Simulation summary

compound  symmetry  system  theory  remark  result
InGaZnO4 in the amorphous phase  -  Zn atom (bonded to 5 O at 1.93 to 2.22 Å), pristine structure from quench run 8  r2SCAN with semicore states  such values missed their lab check; a learned potential made the glass  ⁶⁷Zn quadrupole coupling constant (C_Q) -24.8 MHz
half-Heusler MgCuSn  -  r²SCAN geometry  GGA-PBEsol  -  Fermi velocity averaged over the Fermi surface 10.7 ×10⁵ m/s
CH2NH2(ads) → CHNH2(ads) + H(ads) on Si-terminated Mo3Si(110)  -  -  rev-vdW-DF2  -  carbon-hydrogen distance in the activated complex (bond being broken) 1.73 Å; imaginary frequency of the transition state (magnitude, rigid slab) 699 cm-1; total net Bader charge of the adsorbed species in the TS geometry -0.98 e; ZPE correction to Ea,fwd -0.16 eV
wurtzite AlN  P63mc  (V_N + Mg_Al) complex, charge +2, atom: N with 3 Al at 1.83 to 1.88 Å and 1 Mg at 1.98 Å, 2.0 Å from the defect  HSE06 ΔSCF on r2SCAN geometries  such values missed their lab check  N 1s core-electron binding energy shift (ΔCEBE) relative to the pristine lattice 0.32 eV
Hf substituting for one Mo atom at a depth of 1.2 Å in Si-terminated hexagonal MoSi2(10-11)  -  -  BEEF-vdW on rescaled rev-vdW-DF2 geometries  the same calculation in rev-vdW-DF2 missed its lab check on pure metals  Hf_Mo defect formation energy with chemical potentials from solid Hf and solid Mo -0.10 eV; segregation energy ΔE_seg referenced to a like site 4.6 Å beneath the surface (negative values favour this site) -0.41 eV
the gas-phase dissociation ZnBrI → ZnBr + I  -  -  CCSD(T)//ωB97X-D3(BJ)  not checked against measurements  BDE(0 K) 3.26 eV
amorphous Al2O3 surface with an OH density of 7.2 nm⁻²  -  reaction [C11H19O2]* + Mo(CO)6 → [C11H19O2]Mo(CO)5* + CO at a full inhibitor layer of 2,2,6,6-tetramethyl-3,5-heptanedione (enol) (bound by Hthd + OH* → C11H19O2* + H2O; 1.8 per nm²), 1.11 nm² supercell, gas pressure 10 Pa  transition-state theory on r2SCAN+rVV10  not checked against measurements; one patch of a glass that a learned potential made; the slab has a lower form; with estimated vibrations  activation energy of the reaction from the adsorbed state, from the local Arrhenius slope at 250 °C 1.98 eV; log10 A (s⁻¹), reaction from the adsorbed state, 250 °C 12.3; log10 of the first-order rate constant for reaction of the adsorbed species, in s⁻¹, at 250 °C -6.8; log10 kr (reverse reaction, kr in s⁻¹) at 250 °C 7.0; log10 of the reactive sticking probability at 250 °C -20.4
O vacancy in an Mo(110)-electrode stack of amorphous Al2O3 holding 6.2 more O per nm²  -  within the amorphous Al2O3 layer, d = 3.9 Å from the electrode's outermost plane, interface 2, 3 Al neighbours, 8.9×10¹³ cm^-2  LAK  one site in one model; includes a wider rearrangement of the stack; not checked against measurements  formation energy at the metal gate Fermi level, chemical potential from O2 molecules 5.79 eV; O scavenging energy with the electrode interior taking up this site's O interstitially (negative = energy gain) 4.76 eV; ΔE for O transfer from this site to the nearest interface (negative = exothermic) 1.73 eV
YF3 (010)  -  reaction Y* + F* + CH3OH(g) → Y(OCH3)* + HF(g) at a top Y atom (originally bonded to 8 F), lateral cell area of 1.66 nm²  RPBE//r2SCAN+rVV10  not checked against measurements  energy of reaction for ligand uptake 0.80 eV
gas-phase dissociation FeCpCl⁻ → FeCl⁻ + Cp  -  -  ωB97M-V//ωB97X-D3(BJ)  not checked against measurements  dissociation energy at 0 K 3.42 eV
adsorbate-free TiN(100)  -  ordered monolayer of the phosphonic acid C8H19O3P (R-PO(OH)2 → RPO3H* + ½ H2, R = octyl), grafting density 3.2 molecules/nm², 2 per simulation cell  rev-vdW-DF2  this kind of calculation missed its lab check; such tilts were far too large  average inclination of the tails to the substrate normal 56.5 degrees
Sc2RuIn  P4/mmm  -  r2SCAN with spin–orbit coupling  not checked against measurements  a-axis Drude plasma energy squared 13.4 eV²; ħ²ω_p² (Drude, E ∥ c) 28.1 eV²
anatase polymorph of TiO2 with 1 Al and 1 Ta incorporated substitutionally at Ti sites for every 16 formula units  -  lowest-energy configuration found, zero stress, space group Pmm2, ideal anatase axes a ≤ b  GGA-PBEsol  not checked against measurements; includes local shifts around the defects  average a-axis polar displacement of titanium atoms 0.000 Å; mean polar off-centring of titanium along the b axis 0.000 Å; c component of the average Ti polar displacement 0.004 Å; formal-charge ionic polarization 0.6 μC/cm²
alpha-quartz SiO2  P3221  interstitial C, net spin 0 μB at charge +2 and 1 μB at charge +1  DD-r2SCAN  the same atoms are lower as another defect; one charge is never the lowest (negative U); other motions may carry the capture; the carrier changes its orbital on the way; one vibration describes it poorly; such barriers missed their lab check, and real ones can be far lower  Marcus electron-capture barrier, q = +2 0.42 eV
Ru  P63/mmc  Rh solute–vacancy exchange jump into a neighboring Ru site, jump vector (1, 1, 0) in fractional coordinates, jump length 2.7 Å  PBEsol + a wind-force scattering model  the same calculation in r2SCAN missed its lab check; the calculated sign isn't robust; its sign is often wrong in transition metals  wind effective charge–resistivity product K for current along the hop direction (negative if the atom is pushed with the electrons) 11 micro-ohm cm
gaseous SiF(OCH3)2(CH2CH2CH3)  -  -  ωB97X-D3(BJ)  -  μ 1.25 D
reaction of [AlF2(H2O)4]⁺ with F⁻ in water to give dissolved [AlF3(H2O)3] and H2O  -  -  ωB97M-V/C-PCM//B3LYP-D4 with no outer waters  the same calculation in ωB97M-V/SMD missed its lab check  log10 K_assoc at T = 25 °C 20.8
CH2CNH adsorbed on Ni/Si-terminated NiSi(111)  -  -  RPBE//rev-vdW-DF2  the same calculation in rev-vdW-DF2 missed its lab check  adsorption energy E_ads (negative = bound) -1.75 eV; formation energy relative to CH4(g), NH3(g) and H2(g) 2.67 eV
amorphous In-Ga-Zn oxide (In:Ga:Zn = 5:1:3)  -  O atom (bonded to 2 In, 1 Ga and 1 Zn at 1.87 to 2.51 Å), defect-free, quenched sample 3  r2SCAN with semicore states  such values missed their lab check; a learned potential made the glass  ¹⁷O quadrupole coupling constant (C_Q) -2.77 MHz
the gas-phase ion-pair formation e⁻ + WEtF5 → WF5⁻ + C2H5⁺ + e⁻  -  -  ωB97M-V//ωB97X-D3(BJ)  not checked against measurements  minimum energy thermochemically required for the reaction at 0 K 7.49 eV
CCOH adsorbed on Ir(211)  -  -  RPBE//rev-vdW-DF2  the same calculation in rev-vdW-DF2 missed its lab check  formation energy relative to CH4(g), H2O(g) and H2(g) 2.95 eV
substrate-free alpha-Ga2O3 film (R-3c corundum) with (0001) orientation and 6 layers of cations  -  indices based on a 5.0 × 5.0 × 13.4 Å unit cell, bare surfaces  PBEsol on r2SCAN+rVV10 geometries  not checked against measurements  specific surface energy (mean of both faces) 1.1 J/m^2; energy relative to the bulk β (C2/m) phase 273.6 meV per cation; energy of the crystal that it was cut from relative to the bulk β (C2/m) phase 24.7 meV per cation; absolute vacuum-level difference between the two surfaces 0.01 eV
surface dissociation step COH* + * → CO* + H* on Al/Ir-terminated IrAl(110)  -  -  optB88-vdW//rev-vdW-DF2  the same calculation in rev-vdW-DF2 missed its lab check; the saddle is mainly another motion than the bond's breaking  intrinsic activation energy of the surface step, from the adsorbed reactant 0.81 eV
polar o-phase (Pca21) ZrO2 (111) layer between two grounded Ir (111) contacts  -  single-domain film of 6 cation layers, sharp interfaces, fcc Ir electrodes strained to the film lattice, P relative to cubic fluorite  TASK on r2SCAN+rVV10 geometries  not checked against measurements  electric field across the film thickness (negative when opposing the polarisation) 1.4 MV/cm
gaseous Rh(CH3C(O)CHC(CH2)O)(cod)  -  cod: 1,5-cyclooctadiene  ωB97X-D3(BJ)  -  μ 0.85 D
scandium impurity at the Σ5 (310)[001] symmetric tilt boundary in fcc copper  -  with 1.24 solute atoms per square nanometre  r²SCAN  this method missed its lab check  segregation energy at the most stable site, relative to the most stable site in bulk Cu (negative = bound) -1.44 eV
Ruddlesden-Popper Sr3Ti2O7  -  (001) film at -2% biaxial strain, space group Ccce, the ideal Ruddlesden-Popper cell's axes a ≤ b  GGA-PBEsol  not checked against measurements  lattice parameter a 3.809 Å; b 3.809 Å; c-axis lattice constant 20.573 Å; cell volume per formula unit 149.21 Å^3; mean bridging-anion bond angle between neighbouring octahedra 171.8 degrees
the aqueous cleavage of the Si-N bond of Si(NH2)3-N(CH3)SiH3 (a cluster model of SiCN) by acid hydrolysis with H3O⁺  -  3 further explicit waters, etchant at 1 mol/L, associative path  LC-ωPBE-D3(BJ)/SMD//B3LYP-D4  this method missed its lab check  free energy of adduct intermediate IM3 with respect to the isolated reactants at 25 °C -80.2 kJ mol⁻¹; Gibbs energy of the fourth transition state relative to the separated reactants (Si-O forms and 2 H transfers, 25 °C) -15.9 kJ/mol; ΔG for forming the fourth intermediate, an adduct, from the isolated reactants at 25 °C -94.5 kJ mol⁻¹; free energy of intermediate 5 (adduct) at 25 °C with respect to the separated reactants -66.1 kJ mol⁻¹; Gibbs energy of the sixth transition state relative to the separated reactants (H transfer, 25 °C) -63.9 kJ/mol; free-energy change for forming the sixth intermediate (adduct) from the separated reactants at 25 °C -69.1 kJ mol⁻¹
gaseous ReOCl3⁺  -  doublet, cation of: trichlorooxorhenium  ωB97X-D3(BJ)  -  least positive Hirshfeld spin population of any chlorine atom 0.05; highest Hirshfeld atomic spin density on any Cl atom 0.15
Si22C22O33H66 model of organosilicate glass (SiCOH) with a methyl-to-silicon ratio of 1  -  reaction Si-CH3 + H2 → Si-H + CH4 of one molecule with one Si-CH3 bond, at one 1.85 Å bond picked for a low transition state, with the attacked Si bonded to 2 O and 2 C, and the leaving C to 3 H and 1 Si at angles of 111°, 111° and 113° to the bond, before the molecule comes  r2SCAN+rVV10  the glass is a bond-switching model  Bader charge on the attacked Si atom 3.04 e; Bader charge of the leaving carbon -0.73 e
gas-phase ion-pair formation e⁻ + AlH(nBu) → AlH⁻ + nBu⁺ (rearranged) + e⁻  -  -  B2GP-PLYP-D3(BJ)//ωB97X-D3(BJ)  not checked against measurements  minimum energy thermochemically required for the reaction at 0 K 8.70 eV
unimolecular decomposition FeI2(CO)4⁻ → CO + FeI2(CO)3⁻ in vacuum  -  -  ωB97M-V//ωB97X-D3(BJ)  not checked against measurements  dissociation energy at 0 K 0.27 eV